We ran r²SCAN+rVV10 on a surface Si atom (bonded to 4 O, and to O of the adsorbate; 1.5 Å below the adsorbate-free surface's top heavy atom) beside intact adsorbed CF3COOH on dried a-SiO2 with strained, exposed Si atoms and 1.4 free OH groups per nm² (coverage 0.69 × 10¹⁴ cm⁻²) (remark: one small patch, and a learned potential made the glass; the surface is metastable, as it has a lower form; at best metastable, as a reacted form is lower) and found that its min. Si-O bond distance is 1.67 Å, its longest Si–O bond is 1.74 Å and its silicon–oxygen bond distance to the adsorbate is 1.88 Å.